When a pair of neutral Sr and Bi atoms in vacuum (lowest electronic state found) is calculated with scalar-relativistic r²SCAN, the energy separation of the two lowest-lying electronic configurations found at an internuclear distance of 1.3 Å is 0.05 eV, the energy separation of the two lowest-lying electronic configurations found at an internuclear distance of 1.4 Å is 0.41 eV, the energy separation of the two lowest-lying electronic configurations found at an internuclear distance of 1.5 Å is 0.82 eV, the energy separation of the two lowest-lying electronic configurations found at an internuclear distance of 2.2 Å is 0.93 eV, the energy separation of the two lowest-lying electronic configurations found at an internuclear distance of 2.4 Å is 0.26 eV and the energy separation of the two lowest-lying electronic configurations found at an internuclear distance of 2.6 Å is 0.25 eV.

When a Zn atom (neighbours O at 1.92, 1.97, 2.00 and 2.12 Å; H at 1.76 Å; nearest metal Zn at 2.88 Å; 1.76 Å from the defect) at interstitial H (charge 0; as H on metal; nearest metals Zn at 1.8 Å, Zn at 1.8 Å, In at 3.6 Å, In at 3.6 Å and Zn at 3.6 Å) in non-crystalline In-Zn oxide of metal composition In:Zn = 1:1 is calculated with r2SCAN meta-GGA (remark: a learned potential made the glass; this form is never the stable one in HSE06), the s-orbital spin population in the atom's PAW sphere is -0.013 electrons, the p-orbital spin population in the atom's PAW sphere is 0.001 electrons and the d component of the site-projected spin magnetisation (PAW sphere) is 0.084 electrons.

We ran scalar-relativistic r²SCAN on a pair of neutral V and Y atoms in vacuum (lowest electronic state found, relative to the separate atoms) (remark: not checked against measurements; r2SCAN's free V atom has a configuration that isn't the lowest in CCSD(T)) and found that its V(r = 0.9 Å) is 185.8 eV, its V(r = 1 Å) is 116.3 eV, its V(r = 1.1 Å) is 72.47 eV, its V(r = 1.2 Å) is 45.04 eV, its V(r = 1.3 Å) is 27.58 eV and its V(r = 1.4 Å) is 16.38 eV.

We ran detailed balance with unit sticking on optB88-vdW//rev-vdW-DF2 on CH3CCH/γ-TiAl(110) (Al-terminated) (remark: the same calculation in rev-vdW-DF2 missed its lab check on binding energies) and found that its base-10 logarithm of the desorption rate constant in s⁻¹ at 200 °C is -7.9, its base-10 logarithm of the desorption rate constant in s⁻¹ at 300 °C is -3.5 and its base-10 logarithm of the desorption rate constant in s⁻¹ at 400 °C is -0.4.

We ran r²SCAN+rVV10 on the reaction Si-H + H2O → Si-OH + H2 of one molecule with one Si-H bond in Si36N22C28H54 model of a-SiCN:H at 39 at% H (at one 1.49 Å bond picked as typical, with the attacked Si bonded to 1 H and 3 C, and the leaving H to 1 Si, at the transition state) (remark: the glass is a bond-switching model) and found that its imaginary frequency ωi of the unstable mode in an otherwise rigid glass is 874 cm-1, its d(Si–H) between the attacked and leaving atoms is 1.76 angstrom, its distance between the attacked Si and the O of the molecule is 1.95 angstrom, its separation between the incoming molecule's O and the transferred H is 1.10 angstrom and its leaving-H to transferred-H distance is 1.17 angstrom.

We ran HSE06 ΔSCF on r²SCAN geometries on an O atom (of a hydroxyl; neighbours Ga at 2.01 Å (which has 5 O), Ga at 2.10 Å (5 O), Ga at 2.17 Å (5 O); H at 0.969 Å; 0.97 Å from the defect) at an O vacancy holding two H (charge +2; as one H on metal and a hydroxyl; the missing O was bonded to 1 In and 2 Ga; nearest metals Ga at 2.0 Å, In at 2.0 Å, Ga at 2.5 Å, Zn at 3.5 Å and Ga at 3.5 Å) in amorphous InGaZnO_x (In/Ga/Zn molar ratio 2/3/1) (remark: a learned potential made the glass; without the cell's charged background, about 0.2 eV higher per unit of positive charge) and found that its ΔBE(O 1s) relative to the O mean in the defect-free film is 1.33 eV.

We ran r²SCAN+rVV10//rev-vdW-DF2 on OH on Al/Ni-terminated NiAl(110) (remark: the same calculation in rev-vdW-DF2 missed its lab check) and found that its formation energy ΔEf with respect to gaseous H2O and H2 is -0.81 eV.

When a pair of neutral Ni and As atoms in vacuum (lowest electronic state found, positive if the As end is positive) is calculated with scalar-relativistic r²SCAN, the electric dipole moment μ(r = 1.2 Å) is -0.02 D, the electric dipole moment μ(r = 1.3 Å) is -0.51 D, the electric dipole moment μ(r = 1.4 Å) is -0.63 D, the electric dipole moment μ(r = 1.5 Å) is -0.96 D, the electric dipole moment μ(r = 1.6 Å) is -1.23 D and the electric dipole moment μ(r = 1.8 Å) is -1.64 D.

We ran detailed balance with unit sticking on r²SCAN+rVV10//rev-vdW-DF2 on adsorbed SiBr3I on Si-terminated tetragonal WSi2(112) (remark: the same calculation in rev-vdW-DF2 missed its lab check on binding energies; an adsorbate has partly split) and found that its base-10 logarithm of the desorption rate constant in s⁻¹ at 200 °C is 6.6, its base-10 logarithm of the desorption rate constant in s⁻¹ at 300 °C is 8.2 and its base-10 logarithm of the desorption rate constant in s⁻¹ at 400 °C is 9.3.

When the reaction Ru(chd)(CO)3 → Ru(chd)(CO)2* + CO* (Ru(chd)(CO)3 = tricarbonyl(1,3-cyclohexadiene)ruthenium) at a full inhibitor layer of butanal (bound by butanal → C4H7O* + ½ H2; 5.6 per nm²) on clean (100) surface of TiN (1.78 nm² cell, gas at 10 Pa) is calculated with transition-state theory on optB88-vdW//r²SCAN+rVV10 (remark: not checked against measurements; a structure isn't fully relaxed; from a constrained structure, not a true saddle; its electronic state is in doubt; with estimated vibrations), the log10 of the forward rate constant from the adsorbed state (s⁻¹) at 250 °C is -39.9.

We ran r²SCAN+rVV10 on wurtzite AlN with 8.33% Gd on the cation sublattice ((0001) film at +1% biaxial strain, one quasi-random Al44Gd4N48 cell) (remark: the same calculation in HSE06 missed its lab check; 4f levels left out) and found that its calculated E_gap (counting any defect levels) is 4.00 eV.

We ran r²SCAN+rVV10 on the noncentrosymmetric orthorhombic Pca2₁ polymorph of Hf0.5Zr0.5O2 ((111) film at +3% biaxial strain, one quasi-random Hf16Zr16O64 cell, uniform polarization reversal with oxygen crossing the cation planes, through Pbcm) and found that its average volume per cation in the transition-state structure is 34.05 Å³ and its calculated E_gap (at the transition state) is 4.55 eV.

We ran scalar-relativistic LDA on an isolated pair of neutral Ne and In atoms (lowest electronic state found, relative to the separate atoms) (remark: not checked against measurements) and found that its V(r = 0.2 Å) is 8981.2 eV, its V(r = 0.25 Å) is 5521.4 eV, its V(r = 0.3 Å) is 3624.9 eV, its V(r = 0.35 Å) is 2520.0 eV, its V(r = 0.4 Å) is 1814.2 eV and its V(r = 0.45 Å) is 1317.8 eV.

We ran detailed balance with unit sticking on optB88-vdW//rev-vdW-DF2 on AlCl2I adspecies on the Al termination of CuAl2(001) (theta phase) (remark: the same calculation in rev-vdW-DF2 missed its lab check on binding energies) and found that its base-10 logarithm of the desorption rate constant in s⁻¹ at 200 °C is -4.5, its base-10 logarithm of the desorption rate constant in s⁻¹ at 300 °C is -0.8 and its base-10 logarithm of the desorption rate constant in s⁻¹ at 400 °C is 1.7.

We ran DD-r²SCAN + one-dimensional multiphonon theory with HSE06 coupling on C_O–H_i in monoclinic HfO2 (P21/c, #14) (on the O site with 3 Hf neighbours at a mean 2.08 Å, net spin 1 μB at charge +2 and 0 μB at charge +1) (remark: it has rearranged away from the named sites; one charge is never the lowest (negative U); the host also self-traps holes; such values missed their lab check badly, and real capture can be far faster) and found that its direct MPE hole capture cross section at 300 K (initial charge +1) is 1.3e-24 cm².

When the Zn_i defect in 1T-HfS2 (P-3m1, #164) is calculated with DD-RSH-CAM + a hydrogenic model with r²SCAN's band mass (remark: a lower state may be missing; this method missed its lab check), the charge-state transition level (2+/+) referenced to the VBM is 1.95 eV, the charge-state transition level (2+/+) under the CBM is 0.10 eV, the charge-state transition level (+/0) referenced to the VBM is 2.02 eV and the charge-state transition level (+/0) under the CBM is 0.02 eV.

We ran PBEsol (partly with r²SCAN force constants) + T-matrix and Boltzmann transport on the Cd_Si defect in 4H-CSi (4H polytype, hexagonal (h) Si site, charge -2, no free-carrier scattering, 1e20 defects/cm³, averaged over directions) (remark: the same calculation in r2SCAN missed its lab check on dopants that give free carriers; the defect's scattering is probably a little low; from a small supercell, whose images affect the defect strongly) and found that its reduction in lattice thermal conductivity at 300 K is 64 % and its additional thermal resistivity at 300 K is 4.2 m K/kW.

We ran r²SCAN+rVV10//rev-vdW-DF2 on CH3CCHC(CH2)O* dissociation into CH3CCHCCH2* + O* on ScSi(010) (Sc/Si termination, c < a < b setting) (remark: not checked against measurements; the program warned about an electronic state) and found that its ΔE_rxn (species adsorbed separately) is -0.43 eV.

We ran LAK on r²SCAN geometries on an In atom (bonded to 5 O; 3.73 Å from the defect) at interstitial H (charge -1; as H on metal; nearest metals Zn at 1.7 Å, Zn at 1.8 Å, Zn at 3.5 Å, Ga at 3.6 Å and In at 3.7 Å) in underdense amorphous InGaZnO4 of density 5.24 g/cm³ (remark: such values missed their lab check, which had only other elements; a learned potential made the glass; usually not the lowest form at this charge; includes a lasting rearrangement of the glass) and found that its ¹¹⁵In NQCC (C_Q) is 215 MHz.

We ran r²SCAN with HSE06 band edges + a polaron self-interaction correction on the B_Si defect in α-N4Si3 (P31c, #159) (on the 6c site with 4 N neighbours at a mean 1.73 Å) (remark: such peaks were too low in GaN; this method missed its lab check on levels) and found that its emission maximum assuming radiative electron capture by a center of charge 0 is 4.09 eV.

We ran TASK on r²SCAN geometries on Te-doped Si (Fd-3m, 9.2×10²⁰ cm⁻³, 1.85 at.% substitutional Te) (periodic array of neutral dopants, at the undoped r2SCAN lattice, no spin-orbit coupling) (remark: the same calculation in HSE06 missed its lab check) and found that its Fermi energy EF above the valence-band maximum (VBM) is 1.290 eV.

We ran RPBE on 6R-CaSi2 (R-3m, #166) (remark: not checked against measurements) and found that its resistivity–mean free path product for transport along a, constant-λ approximation is 37.9 ×10⁻¹⁶ Ω m², its (ρ₀λ)_c, constant mean free path is 75.2 ×10⁻¹⁶ Ω m² and its product of bulk resistivity and electron mean free path, averaged over current directions, with constant mean free path is 45.4 ×10⁻¹⁶ Ω m².

When an intermediate of the gas-phase ligand exchange MoOF4 + AlI3 → MoOF3I + AlFI2 (singlet, with both the old and the new bonds, off the path) is calculated with ωB97X-D3(BJ), the d(Mo–F) for the bond broken by the reaction is 2.06 angstrom, the MBO of the Mo–F bond that breaks in the reaction is 0.39, the d(Al–I) for the bond broken by the reaction is 2.56 angstrom, the MBO of the Al–I bond that breaks in the reaction is 0.76, the separation of the molybdenum and iodine atoms between which the reaction forms a bond is 3.00 angstrom and the molybdenum-iodine bond order from Mayer analysis for the bond that the reaction forms is 0.61.

We ran DFT (PBEsol) on Te-doped polar orthorhombic Hf0.5Zr0.5O2 (Pca2₁) with Te on 12.5% of cation sites (stress-free, one quasi-random Hf14Zr14Te4O64 cell, uniform polarization reversal with the polar and spacer layers swapping roles) (remark: not checked against measurements) and found that its energy offset of the reversed-polarization state from the starting state, without dopant migration is 5.7 meV per formula unit and its Ps along c (ΔP/2) is 45.3 μC/cm².